Compound & Symmetry & System & Theory & Remark & Result \\
\hline
Tc3Co4Si & I4/mmm & (114) surface & r2SCAN & - & surface energy 2.3 J/m2 \\
hexagonal Si$_{3}$As$_{2}$O$_{9}$ & P6$_{3}$/m & - & the Bethe-Salpeter equation for an X-ray absorption spectrum (on r2SCAN's bands) & at one of O's 2 sites & cross-section at the first peak of the O K edge by the Bethe-Salpeter equation 1.20 Mb \\
rhombohedral Ho$_{3}$CrO$_{6}$ & R$\bar{3}$ & - & Boltzmann equation in r2SCAN & - & share of the lattice thermal conductivity that is tunnelling between modes at 300 K by the Boltzmann equation in r2SCAN 2.29 %; mean width of the phonons, as a share of their frequency, at 300 K by the Boltzmann equation in r2SCAN 1.22 % \\
orthorhombic lutetium(III) selenide (Lu$_{2}$Se$_{3}$) & Fddd & - & HSE06 & - & calculated least direct gap 2.09 eV \\